Crystal & Space group & System & experimental value & Theory & Result \\
\hline
pentaniobium trisilicide (Nb$_5$Si$_3$) & P6$_3$/mcm, no. 193 & Rh substituting for Nb (Rh$_{Nb}$) (8-fold site), 1 in every 20 substituted & - & r²SCAN & density of electronic states g(E) within roughly 0.4 eV on either side of the Fermi level 0.680 states/eV per atom \\
Au$_2$In$_3$Sb & P$\bar{4}$m2, no. 115 & - & - & PBEsol & bulk modulus B 74 GPa \\
ordered WS$_{1.5}$Se$_{0.5}$ & Pc, no. 7 & neutral W interstitial (W$_{i}$), pure-element reservoirs, 48-atom supercell & - & r2SCAN+D3(BJ) & ΔE$_f$ 5.13 eV \\
Fe$_2$RhPd & P4/mmm, no. 123 & In substituting for Pd (In$_{Pd}$), 1 in every 8 substituted & - & SevenNet-0 (machine-learned potential) & ΔE$_{sub}$ -0.29 eV \\
Ti$_4$SnPN$_2$ & P$\bar{6}$m2, no. 187 & Nb substituting for Ti (Nb$_{Ti}$) (site 2 of 2), 1 in every 16 substituted & - & r2SCAN+rVV10 & ΔE$_{sub}$ 1.08 eV \\
barium chromate (BaCrO$_4$) & Cmcm, no. 63 & (001) slab, film thickness 11.9 Å & bulk BaCrO4 (Pnma): band gap 2.63 eV & PBEsol & calculated VBM–CBM gap 2.45 eV \\
K2ZnBr4 & P21/m & neutral K vacancy (site 1 of 2), 28-atom cell & - & PBEsol & mean radial shift ⟨Δr⟩ of the defect's first neighbours (negative if inward) 0.073 angstrom; largest displacement of a host atom 0.326 angstrom \\
AgCd2AlSe4 & I-42m & (100) surface, 9.0 Å film & - & HSE06 & surface energy 0.52 J/m² \\